Calculated properties

KBOS [P-6, hexagonal] / DFT (LDA) / mean atomic volume: 21.6 Å^3/atom
Cd2SrRb2O4 [C2/m, monoclinic] / DFT (r2SCAN) / mean atomic volume: 19.9 Å^3/atom